formula  case  functional  remark  out-of-plane component of the cation–anion relative polar displacement for cation layer 2 [angstrom]  out-of-plane component of the cation–anion relative polar displacement for cation layer 3 [angstrom]  out-of-plane component of the cation–anion relative polar displacement for cation layer 4 [angstrom]  out-of-plane component of the cation–anion relative polar displacement for cation layer 5 [angstrom]  out-of-plane component of the cation–anion relative polar displacement for cation layer 6 [angstrom]  out-of-plane component of the cation–anion relative polar displacement for cation layer 7 [angstrom]
RhAl(110)/Pca2_1-HfO2(001)/RhAl(110) heterostructure under short-circuit boundary conditions  8 cation planes thick, CsCl-type RhAl strained to fit the film, abrupt single-domain model, polarization counted from cubic fluorite, polarized from bottom to top, with one O moved from the film's outermost layer into the electrode at the top interface, one per 79 Å², neutral cell, planes counted from the interface that the polarization points away from  r²SCAN+rVV10  not checked against measurements; an electrode reconstructed  0.29  0.30  0.31  0.31  0.32  0.32
a shorted capacitor of polar (Pca21) Hf0.5Zr0.5O2 (001) between Mo(110) electrodes  8 cation planes thick, ordered alloy, bcc Mo strained to fit the film, abrupt single-domain model, polarization counted from cubic fluorite, with Mg in place of all the outermost cations and 1 O removed for each outermost cation at its top interface, polarized away from the top interface, planes counted from the interface that the polarization points away from  r²SCAN+rVV10  not checked against measurements; the film became distorted at an interface  0.43  0.26  0.24  0.24  0.25  0.23